Simulation summary

According to B3LYP-D4/C-PCM with 12 explicit outer waters, [Hf(C5HF6O2)(OH)3(H2O)] (solvent: water) (octahedral, singlet, ligand bound by 2 carbonyl O; ligand, in any protonation state: hexafluoroacetylacetonate) has a ⟨r(Hf–O_carbonyl)⟩ of 2.258 Å, a mean Hf–O(hydroxido) bond length of 2.011 Å, a mean bond length ⟨Hf–Ow⟩ of 2.226 Å, a no. of H-bonds donated to outer H₂O of 5 and a number of hydrogen bonds donated to the solute by outer-shell water molecules of 4.